Computed values

tetragonal HgMg2Se4Zn [I-42m, no. 121], (100) facet, 8.9 Å thick film | DFT (r2SCAN) (remark: doubtful: it includes the strain energy of another functional's geometry) | surface energy: 0.8 J/m²
CuTeSe [P213], (001) surface, 9.4 Å film | optPBE-vdW | surface energy: 0.3 J/m²
tetragonal AlBaGaTe4 [P4/nbm, no. 125], (100) facet, 12.6 Å thick film | DFT (r2SCAN) | surface energy: 0.2 J/m²
monoclinic C2TaZr [C2/m, no. 12], (010) facet, 4.8 Å thick film | DFT (r2SCAN) | surface energy: 3.6 J/m²
cubic CrCs2F6 [Fm-3m, no. 225], (110) facet, 6.3 Å thick film | SevenNet-l3i5 (machine-learned potential) | surface energy: 0.1 J/m²
monoclinic BiCaClO2 [P21/m, no. 11], (110) facet, 10.2 Å thick film | DFT (LDA) (remark: doubtful: it includes the strain energy of another functional's geometry) | surface energy: 0.6 J/m²
tetragonal MnNb5 [P4/mmm, no. 123], (110) facet, 9.0 Å thick film | HISS (remark: doubtful: it includes the strain energy of another functional's geometry) | surface energy: 2.6 J/m²
tetragonal Sb3Ti5 [I4/mcm, no. 140], (101) facet, 7.2 Å thick film | DFT (PBEsol) | surface energy: 1.2 J/m²
monoclinic Ag4Ba3Sn2 [C2/m, no. 12], (110) facet, 8.9 Å thick film | PET-OMat-S (machine-learned potential) | surface energy: 0.6 J/m²
tetragonal N4TaTi4 [I4/m, no. 87], (100) facet, 6.6 Å thick film | WC (remark: doubtful: it includes the strain energy of another functional's geometry) | surface energy: 2.6 J/m²
orthorhombic RhV [Cmmm, no. 65], (100) facet, 14.4 Å thick film | DFT (PBEsol) | surface energy: 3.2 J/m²
orthorhombic Al4CrHf [Pmma, no. 51], (001) facet, 19.7 Å thick film | DFT (PBEsol) | surface energy: 1.4 J/m²
Bi2O2Se [C2/c], (100) surface, 16.5 Å film | r²SCAN+D4 | surface energy: 0.3 J/m²
CdZnS2 [Pmn21], (110) surface, 13.7 Å film | rev-vdW-DF2 (remark: doubtful: it includes the strain energy of another functional's geometry) | surface energy: 0.5 J/m²
monoclinic HfN4TiZr2 [C2/m, no. 12], (010) facet, 7.9 Å thick film | AM05 (remark: doubtful: it includes the strain energy of another functional's geometry) | surface energy: 3.0 J/m²
tetragonal Ga4MnRu5 [P4/mmm, no. 123], (101) facet, 11.7 Å thick film | DFT (r2SCAN) (remark: doubtful) | surface energy: 2.5 J/m²
BaCdS2 [Pnma], (001) surface, 20.7 Å film | hybrid DFT (HSE06) (remark: doubtful: it includes the strain energy of another functional's geometry) | surface energy: 0.5 J/m²
rhombohedral MgOSc2 [R3m, no. 160], (11-20) facet, 9.6 Å thick film | DFT (r2SCAN) | surface energy: 1.2 J/m²
MoRuAl4 [Cmmm], (100) surface, 4.5 Å film | DFT (r2SCAN) | surface energy: 1.8 J/m²
tetragonal Cu2MoPt3 [P4/mmm, no. 123], (101) facet, 10.7 Å thick film | OFR2 (remark: doubtful: it includes the strain energy of another functional's geometry) | surface energy: 2.2 J/m²
Au3In5Sn [Imm2], (100) surface, 9.2 Å film | DFT (r2SCAN) | surface energy: 0.6 J/m²
tetragonal Cs2SnTe4Zn [I-42m, no. 121], (100) facet, 4.5 Å thick film | hybrid DFT (HSE06) | surface energy: 0.2 J/m²
tetragonal Al2AsIn3Sb4 [I-4m2, no. 119], (100) facet, 8.9 Å thick film | LDA (VWN) (remark: doubtful: it includes the strain energy of another functional's geometry) | surface energy: 0.6 J/m²
PdNiGeSi [Pmn21], (100) surface, 6.7 Å film | DFT (r2SCAN) | surface energy: 1.4 J/m²
rhombohedral C2Nb3 [R-3c, no. 167], (0001) facet, 15.0 Å thick film | r²SCAN+SOC | surface energy: 3.3 J/m²
hexagonal LuO6ScY2 [P-6m2, no. 187], (11-20) facet, 5.4 Å thick film | DFT (r2SCAN) | surface energy: 1.5 J/m²
MgCu5 [R32], (10-10) surface, 6.5 Å film | BEEF-vdW (remark: doubtful: it includes the strain energy of another functional's geometry) | surface energy: 1.3 J/m²
AuSn2Sb [R-3m], (10-10) surface, 6.1 Å film | hybrid DFT (HSE06) (remark: doubtful: it includes the strain energy of another functional's geometry) | surface energy: 0.4 J/m²
hexagonal IrPd5 [P-6m2, no. 187], (11-20) facet, 6.8 Å thick film | DFT (LDA) (remark: doubtful: it includes the strain energy of another functional's geometry) | surface energy: 2.4 J/m²
orthorhombic BrF3PdRb2 [Amm2, no. 38], (110) facet, 9.0 Å thick film | HISS (remark: doubtful: it includes the strain energy of another functional's geometry) | surface energy: 0.2 J/m²
CuIn [P6/mmm], (10-10) surface, 10.7 Å film | BEEF-vdW (remark: doubtful: it includes the strain energy of another functional's geometry) | surface energy: 0.7 J/m²
Cd3HgSe4 [Pmn21], (010) surface, 14.9 Å film | PET-MAD-S 1.6 (machine-learned potential) | surface energy: 0.3 J/m²